| crystal | space group | case | lab value | method | remark | result |
|---|---|---|---|---|---|---|
| ordered In0.625Al0.375N | P3m1 | ε_biax = -0.8% in the (0001) plane | - | PBE | - | hole effective mass (harmonic mean over directions) 0.260 m0; energy relative to the unstrained structure 1.753 meV/atom; average in-plane normal stress (+ tensile, − compressive) -2.288 GPa |
| ferroelectric LiNbO3 | R3c | - | - | WC | - | hole effective mass (harmonic mean over directions) 1.847 m0 |
| ordered In0.5Ga0.5N | P3m1 | external pressure of 6 GPa | - | PBE | - | hole effective mass (harmonic mean over directions) 0.156 m0 |
| GeSi5C6 | P3m1 | - | - | PBEsol | - | hole effective mass (harmonic mean over directions) 0.613 m0 |
| SnGeSi4N8 | Pm | - | - | PBEsol | doubtful | hole effective mass (harmonic mean over directions) 1.562 m0 |
| zirconium germanate | P-4m2 | external pressure of 12 GPa | - | LDA | doubtful | hole effective mass (harmonic mean over directions) 2.117 m0 |
| GaCaGeH | P3m1 | - | - | WC | - | hole effective mass (harmonic mean over directions) 0.136 m0 |
| Al4S3Se3 | P2/m | - | - | TASK | doubtful | hole effective mass (harmonic mean over directions) 0.523 m0 |
| Al2ScN3 | Cm | - | - | PBEsol | - | hole effective mass (harmonic mean over directions) 0.661 m0 |
| CaPbZr2O6 | I-42m | on the lattice of SrPbZr2O6 | - | revTPSS | - | hole effective mass (harmonic mean over directions) 1.387 m0 |
| 8H-silicon carbide | - | ε_[0001] = -1.5%, uniaxial | unstrained SiC (α, P63mc): hole mass 1 m_e (weighted average) | r2SCAN | - | hole effective mass (harmonic mean over directions) 0.498 m0; energy relative to the unstrained structure 4.198 meV/atom; applied uniaxial stress (σ > 0 for tension) -8.742 GPa |
| matlockite-type bismuthyl bromide | - | ε_[100] = +1.5%, uniaxial | - | LDA | doubtful | hole effective mass (harmonic mean over directions) 0.963 m0 |
| RbTl5Cl5Br | Pmmm | ε_biax = -2.4% in the (001) plane | - | GLLB-SC | - | hole effective mass (harmonic mean over directions) 0.547 m0 |
| GeSiN2O | Cm | ε_[010] = -1.5%, uniaxial | - | PBE | doubtful | hole effective mass (harmonic mean over directions) 3.140 m0 |
| Na2H2OTe | Pm | - | - | LDA | - | hole effective mass (harmonic mean over directions) 0.962 m0 |
| Sc2Se2Te | - | sheet | - | revPBE | - | hole effective mass (harmonic mean over directions) 0.173 m0 |